Calculated properties

| crystal | space group | system | theory | remark | result |
|---|---|---|---|---|---|
| monoclinic Pt3In | C2/m | neutral platinum vacancy (V(Pt)) (site 3 of 3), 32 atoms/cell | hybrid DFT (HSE06) | - | DOS within ~0.4 eV of EF 0.425 states/eV per atom |
| orthorhombic Ta6W5Mo | Immm | (010) face, t_film = 6.8 Å | HISS | doubtful: it includes the strain energy of another functional's geometry | γ_surf 3.47 J/m^2 |